LaYCo2CSi2 [Cm] | HSE | average DOS within approximately ±0.2 eV of the Fermi level: 0.422 states/eV per atom
Pd6NiAg [P4/mmm] | GGA-PBEsol | average DOS within approximately ±0.2 eV of the Fermi level: 1.526 states/eV per atom | degree of spin polarisation around E_F: -40.12 % | highest spin moment of any atom: 0.761 μ_B | MAE per atom (> 0 for easy axis): -0.016 meV/atom | K_MCA (> 0 for an easy axis): -0.178 MJ/m³ | M_orb for the most magnetic atomic species: 0.098 μ_B
Nb2BiO6 [C2/m] | OFR2 | average DOS within approximately ±0.2 eV of the Fermi level: 0.434 states/eV per atom
KLiHgAs [R3m] | SCAN | average DOS within approximately ±0.2 eV of the Fermi level: 0.587 states/eV per atom | Fermi-surface average of v_F: 3.121 10⁵ m/s
Zr6FeBi2 [P-62m] | r2SCAN-L | average DOS within approximately ±0.2 eV of the Fermi level: 0.998 states/eV per atom
Fe2AsI [R3m], at 4.5 GPa | rev-vdW-DF2 | average DOS within approximately ±0.2 eV of the Fermi level: 0.940 states/eV per atom | Fermi-surface average of v_F: 1.657 10⁵ m/s | degree of spin polarisation around E_F: 42.28 % | highest spin moment of any atom: 1.902 μ_B
rhombohedral LaCuO3, uniaxially strained by -1% along [0001] | HSE | average DOS within approximately ±0.2 eV of the Fermi level: 0.160 states/eV per atom
MgZrCd [P4/nmm] | rSCAN | average DOS within approximately ±0.2 eV of the Fermi level: 0.555 states/eV per atom
Zr8V [I4/mmm], -1.5% isotropic strain within the (001) plane | GGA-PBEsol | average DOS within approximately ±0.2 eV of the Fermi level: 1.643 states/eV per atom | average in-plane stress (tensile positive): -0.489 GPa
BaCo2Si [P6_3/mmc] | GGA-PBEsol | average DOS within approximately ±0.2 eV of the Fermi level: 1.268 states/eV per atom | degree of spin polarisation around E_F: -52.00 % | highest spin moment of any atom: 0.783 μ_B | MAE per atom (> 0 for easy axis): -0.040 meV/atom | K_MCA (> 0 for an easy axis): -0.333 MJ/m³ | M_orb for the most magnetic atomic species: 0.030 μ_B
LaTiAl2O6 [P-3m1], lattice fixed to that of LaLuAl2O6 | MS0 | average DOS within approximately ±0.2 eV of the Fermi level: 0.379 states/eV per atom | degree of spin polarisation around E_F: 100 % | highest spin moment of any atom: 0.934 μ_B
PbSnZnTe3 [I4mm] | HSEsol+SOC | average DOS within approximately ±0.2 eV of the Fermi level: 0.108 states/eV per atom
Ta3MoC4 [Pm-3m] | GGA-PBEsol | average DOS within approximately ±0.2 eV of the Fermi level: 0.396 states/eV per atom
Zr4IrPdP2 [Pm] | GGA-PBEsol | average DOS within approximately ±0.2 eV of the Fermi level: 0.626 states/eV per atom
Cr5Se4 [I4/m] | r²SCAN (remark: doubtful: a missing or small moment may come from starting with too little spin, or none) | average DOS within approximately ±0.2 eV of the Fermi level: 0.375 states/eV per atom
VMn2 [I4/mmm] | DFT-LDA | average DOS within approximately ±0.2 eV of the Fermi level: 1.136 states/eV per atom | Fermi-surface average of v_F: 3.218 10⁵ m/s
Zr3Ti3Sn2 [P-6m2] | BLYP | average DOS within approximately ±0.2 eV of the Fermi level: 1.044 states/eV per atom
Ba2CuO2Cl2 [I4/mmm] | WC | average DOS within approximately ±0.2 eV of the Fermi level: 0.132 states/eV per atom
Hf6CoSe2 [P-62m], uniaxially strained by +1.6% along [1-100] | HSE | average DOS within approximately ±0.2 eV of the Fermi level: 0.396 states/eV per atom | elastic strain energy: 2.399 meV/atom | longitudinal stress in uniaxial tension (+) or compression (−): 2.617 GPa
Co2FePd [P4/nmm] | MS1 | average DOS within approximately ±0.2 eV of the Fermi level: 0.576 states/eV per atom | degree of spin polarisation around E_F: -49.36 % | highest spin moment of any atom: 2.783 μ_B
GePbC [Ima2], at 9 GPa | WC | average DOS within approximately ±0.2 eV of the Fermi level: 0.343 states/eV per atom
FeCo3Al2 [P4/mmm], uniaxially strained by +0.5% along [001] | GGA-PBEsol | average DOS within approximately ±0.2 eV of the Fermi level: 0.402 states/eV per atom | highest spin moment of any atom: 2.765 μ_B | MAE per atom (> 0 for easy axis): 0.030 meV/atom | K_MCA (> 0 for an easy axis): 0.433 MJ/m³ | M_orb for the most magnetic atomic species: 0.050 μ_B | elastic strain energy: 0.170 meV/atom
Ir3Ga [Fm-3m] | DFT-LDA | average DOS within approximately ±0.2 eV of the Fermi level: 1.950 states/eV per atom | Fermi-surface average of v_F: 1.864 10⁵ m/s | highest spin moment of any atom: 0.000 μ_B
Ti4VN4 [I4/m] | HSE | average DOS within approximately ±0.2 eV of the Fermi level: 0.314 states/eV per atom